Compound  Symmetry  Method  Volume [Å³/atom]
Ca3Cd2P4  #12  HISS  22.4